Computed values

α-cristobalite SiO2(101) at a hydroxyl coverage of 4.9 nm⁻² (one OH per silanol Si), reaction Ge-O-H* + ZrCl4 → Ge-O-ZrCl3* + HCl (next cycle's ligand exchange; following O-H* + GeCl4 → O-GeCl3* + HCl and then O-GeCl3* + H2O → O-GeCl2(OH)* + HCl and then O-GeCl2(OH)* + H2O → O-GeCl(OH)2* + HCl and then O-GeCl(OH)2* + H2O → O-Ge(OH)3* + HCl; the grafted Ge is bonded to one O of the surface), simulation cell of area 1.63 nm² | RPBE//r2SCAN+rVV10 (remark: not checked against measurements) | initial-state adsorption energy ΔE_ads (negative if energetically favourable): -0.05 eV | ΔE_rxn (separated reactants → separated products): 0.25 eV | ΔE_rxn (separated reactants → separated products, best site found): 0.39 eV | net energy change for adsorption plus surface reaction, starting from separated reactants and excluding product desorption: 0.42 eV | desorption energy E_des of the gaseous product: -0.17 eV